First-principles data

HgSb2O6 in P-31m
functional: r²SCAN
density: 7.50 g/cm³
energy above competing phases: -11 meV/atom
cohesive energy: 3.79 eV/atom

barium calcium copper oxide Ba2Ca2Cu3O8 in I4/mmm
functional: r²SCAN
density: 5.64 g/cm³
energy above competing phases: 69 meV/atom
cohesive energy: 4.81 eV/atom
states at Fermi level: 0.20 per eV per atom

potassium molybdenum selenide K2Mo3Se4 in Pm-3m
functional: r²SCAN
density: 4.87 g/cm³
cohesive energy: 4.02 eV/atom

nickel titanium fluoride NiTiF8 in P-42_1m
functional: r²SCAN+rVV10
density: 3.76 g/cm³
energy above competing phases: 20 meV/atom
cohesive energy: 4.30 eV/atom

MnAsO4 in P21/c
functional: r²SCAN
density: 4.47 g/cm³
energy above competing phases: -3 meV/atom
cohesive energy: 4.56 eV/atom

praseodymium thorium sulfide Pr2ThS5 in Pnma
functional: r²SCAN+rVV10
density: 5.91 g/cm³
energy above competing phases: -27 meV/atom

PbBiCuO2Te in P4/nmm
functional: r²SCAN+rVV10
density: 9.14 g/cm³
energy above competing phases: 27 meV/atom
cohesive energy: 3.85 eV/atom

AuGe7V16O48 in P1
functional: r²SCAN+U
density: 5.14 g/cm³
energy above competing phases: 86 meV/atom

RbTlAt4 in I4mm
functional: r²SCAN+rVV10
density: 6.57 g/cm³
energy above competing phases: 36 meV/atom

rubidium niobium oxide RbNbO3 in P2/c
functional: r²SCAN
density: 4.32 g/cm³
energy above competing phases: -56 meV/atom
cohesive energy: 5.87 eV/atom

ErBO3 in C2/c
functional: r²SCAN
density: 7.09 g/cm³
energy above competing phases: -59 meV/atom

CaSiF6 in P42/mcm
functional: r²SCAN
density: 3.35 g/cm³
energy above competing phases: 29 meV/atom
cohesive energy: 5.24 eV/atom
expt.: CaSiF6 (phase not stated): density 2.66 g/cm³ (291 K)

LiAs3O8 in C2/m
functional: r²SCAN+rVV10
density: 5.47 g/cm³
energy above competing phases: 31 meV/atom
cohesive energy: 4.24 eV/atom

nickel osmium oxide Ni23OsO24 in P-3m1
functional: r²SCAN+U
density: 7.21 g/cm³
energy above competing phases: 85 meV/atom

YSnF7 in P21
functional: r²SCAN+rVV10
density: 4.34 g/cm³
energy above competing phases: 10 meV/atom
cohesive energy: 5.07 eV/atom

scandium tantalum carbide Sc4TaC4 in C2/m
functional: GGA-PBEsol
density: 5.65 g/cm³
energy above competing phases: 38 meV/atom
states at Fermi level: 0.34 per eV per atom

GdScS3 in Pnma
functional: r²SCAN
density: 4.76 g/cm³
energy above competing phases: 42 meV/atom
cohesive energy: 5.63 eV/atom

thallium cobalt rhodium oxide TlCoRhO4 in Pnma
functional: r²SCAN
density: 8.15 g/cm³
energy above competing phases: 128 meV/atom
cohesive energy: 4.29 eV/atom
states at Fermi level: 0.23 per eV per atom

ZrTe2O8 in P2
functional: r²SCAN
density: 5.54 g/cm³
energy above competing phases: 39 meV/atom
cohesive energy: 4.67 eV/atom

KBaHO in P4/nmm
functional: r²SCAN
density: 3.73 g/cm³
energy above competing phases: 19 meV/atom
cohesive energy: 3.52 eV/atom

La3BiO3 in C2/m
functional: r²SCAN
density: 7.10 g/cm³
energy above competing phases: -25 meV/atom
cohesive energy: 6.25 eV/atom

Zn2ScTe4 in R-3m
functional: r²SCAN+rVV10
density: 5.52 g/cm³
energy above competing phases: 117 meV/atom
cohesive energy: 3.20 eV/atom
states at Fermi level: 0.47 per eV per atom

cesium silver iodide Cs5AgI4 in P4/m
functional: r²SCAN+rVV10
density: 4.61 g/cm³
energy above competing phases: 36 meV/atom
cohesive energy: 2.68 eV/atom

nickel tantalum oxide Ni5Ta3O12 in R-3
functional: r²SCAN+U
density: 7.96 g/cm³
energy above competing phases: 116 meV/atom